Calculated properties

TM predicts that Sc2PS (space group P4/mmm) (remark: doubtful) has an enthalpy of mixing ΔH_mix from the Fm-3m end members ScS and ScP of -54.48 meV per atom.